At the r2SCAN meta-GGA level, In3Zr12Sb (space group Pmmm) shows a spin contribution to the total magnetic moment with SOC of 2.23 μB per formula unit. According to r2SCAN+rVV10, BiLa3As (space group Pnma) has a spin contribution to the total magnetic moment with SOC of 0.94 μB per formula unit. According to r2SCAN meta-GGA, CsBaNp2O7 (space group P4/mmm) has a spin contribution to the total magnetic moment with SOC of 0.84 μB per formula unit. According to r2SCAN meta-GGA, ZnIrCa6 (space group Amm2) has a spin contribution to the total magnetic moment with SOC of 0.22 μB per formula unit. At the r2SCAN meta-GGA level, TlLi2K3F9 (space group P-3m1) shows a spin contribution to the total magnetic moment with SOC of 1.00 μB per formula unit. According to r2SCAN meta-GGA, AlInAu2Pd2Ti2 (space group P-4m2) has a spin contribution to the total magnetic moment with SOC of 0.27 μB per formula unit. At the r2SCAN meta-GGA level, HfScN (space group P3m1) shows a spin contribution to the total magnetic moment with SOC of 0.34 μB per formula unit. At the r2SCAN meta-GGA level, Co3Pt2Ga8 (space group Cmmm) shows a spin contribution to the total magnetic moment with SOC of 0.06 μB per formula unit. At the r2SCAN meta-GGA level, Au3Pd12Ti (space group P4/mmm) shows a spin contribution to the total magnetic moment with SOC of 0.80 μB per formula unit. At the r2SCAN meta-GGA level, Pa3N4Se (space group P4/mmm) shows a spin contribution to the total magnetic moment with SOC of 0.92 μB per formula unit. According to r2SCAN meta-GGA, GaNi14W (space group P4/mmm) has a spin contribution to the total magnetic moment with SOC of 6.03 μB per formula unit. At the r2SCAN meta-GGA level, Co4Hf2P3 (space group P-62m) shows a spin contribution to the total magnetic moment with SOC of 0.52 μB per formula unit.